With rev-vdW-DF2, we obtain for In substituting for Ag in AgCuAu2Sn2 (space group C2/m) (1 in 6) (remark: doubtful: it includes the strain energy of another functional's geometry) an energy of substitution of 0.09 eV.